SrTeO4 in R-3m by DFT (r2SCAN) => theoretical density 6.085 g cm⁻³, ⟨dNN⟩ 2.092 Å, a 3.798 Å, unit-cell parameter c 18.30 Å, average of the 2 shortest interatomic distances from the Te site 1.883 Å